Calculated properties

Within r2SCAN+rVV10, rhombohedral HgZnTeSe in R3m, #160 is found to have a density of 6.90 g/cm^3, an energy relative to the most stable decomposition products of 83 meV atom⁻¹ and a cohesive energy per atom of 2.32 eV/atom.